First-principles data

1. amorphous Al2O3 film surface with an areal OH density of 7.2/nm², reaction [C6H5O]* + MoCl5 → Cl* + [C6H5O]MoCl4 at a full inhibitor layer of phenol (bound by phenol + OH* → C6H5O* + H2O; 3.6 per nm²), A = 1.11 nm², P = 10 Pa: transition-state theory on r2SCAN+rVV10 (remark: not checked against measurements; from a constrained structure, not a true saddle; one patch of a glass that a learned potential made; the constraint may raise the top; the products lie above the transition state; the slab has a lower form; with estimated vibrations) Arrhenius activation energy referenced to the adsorbed state at 400 °C 0.87 eV, log10 A (s⁻¹), reaction from the adsorbed state, 400 °C 10.3, log10 of the surface reaction rate constant relative to the adsorbed state, k in s⁻¹, T = 400 °C 3.8, log10 of the reaction probability at 400 °C -8.7
2. P penetration into Rh(110), 1.6 P atoms/nm², from its most stable site on the surface to that 2.15 to 4.3 Å deep: rev-vdW-DF2 (remark: not checked against measurements; the saddle leads to a state with a displaced host atom) prefactor of the rate constant at 300 °C 1.5e+12 s⁻¹
3. the gas-phase addition RuO4 + SiH2Cl2 → RuO3(SiH2ClO)Cl: PW6B95-D3(BJ)//ωB97X-D3(BJ) (remark: not checked against measurements) enthalpy of the singlet transition state relative to the separated reactants at 298 K 105.2 kJ mol⁻¹
4. half-monolayer (2×1) phase of O in triply coordinated sites on Mo(110), surface Mo atom (bonded to O and 10 Mo, and to N of the adsorbate; 1.1 Å below the adsorbate-free surface's top heavy atom) beside reacted SiH3(NMe2) (split into C2H8NSi (on Mo and O) and H (on Mo)), adsorbed at an areal density of 0.89/nm²: RPBE ΔSCF on r2SCAN+rVV10 geometries (remark: its lab check passed, but had no case like this; other products may be lower) Mo 3d5/2 binding energy (referenced to the Fermi level, calibrated to one measured line) 227.86 eV, ΔBE(Mo 3d5/2) vs. the substrate peak -0.04 eV